## Cs2WO2F4 (space group #15)
DFT (r2SCAN) results
formation energy from the elements: -2.9 eV atom⁻¹

## MnNb3Se6 (space group P6322)
DFT (r2SCAN) results
formation energy from the elements: -1.0 eV atom⁻¹

## Ba2YAg5S6 (space group C2/m)
DFT (r2SCAN) results
formation energy from the elements: -1.2 eV atom⁻¹

## Tc5Si3 (space group P4/mmm)
DFT (r2SCAN) results
formation energy from the elements: -0.3 eV atom⁻¹